Computed values

With r2SCAN+rVV10, we obtain for non-crystalline Al-Hf-Zr-Si-O (cation ratio Al:Hf:Zr:Si = 63:16:16:5) (remark: a learned potential made the glass; this method failed its lab check; its conductivities tend to be low) a k_AF (T = 600 K) of 1.29 W/m·K.

With r2SCAN+rVV10, we obtain for non-crystalline gallium-tellurium-selenium (13 at.% Ga, 69 at.% Te and 18 at.% Se) (remark: a learned potential made the glass; this method failed its lab check; its conductivities tend to be low) a k_AF (T = 100 K) of 0.131 W/m·K, a k_AF (T = 150 K) of 0.136 W/m·K, a k_AF (T = 200 K) of 0.138 W/m·K, a k_AF (T = 250 K) of 0.139 W/m·K, a k_AF (T = 400 K) of 0.140 W/m·K and a k_AF (T = 500 K) of 0.140 W/m·K.

Calculations on non-crystalline Zn-Si-Ga-O (cation ratio Zn:Si:Ga = 66:22:12) with r2SCAN+rVV10 (remark: a learned potential made the glass; this method failed its lab check; its conductivities tend to be low) yield a k_AF (T = 600 K) of 0.763 W/m·K.

Calculations on non-crystalline La36.2Si4.9O48.3N10.6 with r2SCAN+rVV10 (remark: a learned potential made the glass; this method failed its lab check; its conductivities tend to be low) yield a k_AF (T = 100 K) of 0.416 W/m·K, a k_AF (T = 150 K) of 0.534 W/m·K, a k_AF (T = 200 K) of 0.609 W/m·K, a k_AF (T = 250 K) of 0.657 W/m·K, a k_AF (T = 400 K) of 0.726 W/m·K and a k_AF (T = 500 K) of 0.745 W/m·K.

With r2SCAN+rVV10, we obtain for non-crystalline Si0.151C0.849:H (14 at.% H, ρ = 2.051 g/cm³) (remark: a learned potential made the glass; this method failed its lab check; its conductivities tend to be low) a k_AF (T = 100 K) of 0.375 W/m·K, a k_AF (T = 150 K) of 0.605 W/m·K, a k_AF (T = 200 K) of 0.799 W/m·K, a k_AF (T = 250 K) of 0.956 W/m·K, a k_AF (T = 400 K) of 1.26 W/m·K and a k_AF (T = 500 K) of 1.37 W/m·K.

With r2SCAN+rVV10, we obtain for non-crystalline arsenic-antimony-selenium (9 at.% As, 19 at.% Sb and 72 at.% Se) (remark: a learned potential made the glass; this method failed its lab check; its conductivities tend to be low) a k_AF (T = 100 K) of 0.136 W/m·K, a k_AF (T = 150 K) of 0.143 W/m·K, a k_AF (T = 200 K) of 0.146 W/m·K, a k_AF (T = 250 K) of 0.147 W/m·K, a k_AF (T = 400 K) of 0.149 W/m·K and a k_AF (T = 500 K) of 0.149 W/m·K.

Calculations on a-BCNH (atomic ratio B:C:N:H = 20:27:18:35, 2.820 g/cc) with r2SCAN+rVV10 (remark: a learned potential made the glass; the glass is under strong stress; this method failed its lab check; its conductivities tend to be low) yield a k_AF (T = 100 K) of 0.455 W/m·K, a k_AF (T = 150 K) of 0.842 W/m·K, a k_AF (T = 200 K) of 1.21 W/m·K, a k_AF (T = 250 K) of 1.53 W/m·K, a k_AF (T = 400 K) of 2.22 W/m·K and a k_AF (T = 500 K) of 2.50 W/m·K.

With r2SCAN+rVV10, we obtain for non-crystalline Ba-doped TiO2 (18 cation % Ba) (remark: a learned potential made the glass; this method failed its lab check; its conductivities tend to be low) a k_AF (T = 100 K) of 0.431 W/m·K, a k_AF (T = 150 K) of 0.616 W/m·K, a k_AF (T = 200 K) of 0.752 W/m·K, a k_AF (T = 250 K) of 0.850 W/m·K, a k_AF (T = 400 K) of 1.01 W/m·K and a k_AF (T = 500 K) of 1.06 W/m·K.

With r2SCAN+rVV10, we obtain for non-crystalline B0.529N0.471:H (15 at.% H, ρ = 2.411 g/cm³) (remark: a learned potential made the glass; this method failed its lab check; its conductivities tend to be low) a k_AF (T = 600 K) of 2.24 W/m·K.

Calculations on amorphous Zr57Al33Hf10 oxide with r2SCAN+rVV10 (remark: a learned potential made the glass; this method failed its lab check; its conductivities tend to be low) yield a k_AF (T = 600 K) of 1.22 W/m·K.

With r2SCAN+rVV10, we obtain for non-crystalline germanium-arsenic-tellurium (11 at.% Ge, 40 at.% As and 49 at.% Te) (remark: a learned potential made the glass; this method failed its lab check; its conductivities tend to be low) a k_AF (T = 600 K) of 0.133 W/m·K.

With r2SCAN+rVV10, we obtain for non-crystalline Sn-In-Al-O (cation ratio Sn:In:Al = 49:31:20) (remark: a learned potential made the glass; this method failed its lab check; its conductivities tend to be low) a k_AF (T = 600 K) of 0.910 W/m·K.